When ZrHfC₂ (No. 160) is calculated with HSE, the computed minimum direct band gap is 0.895 eV.